First-principles data

## SbI2 (space group P4/nbm)
r2SCAN+D4 results
crystal density: 5.07 g/cm^3
signed distance to the hull of all other phases (positive above): 138 meV per atom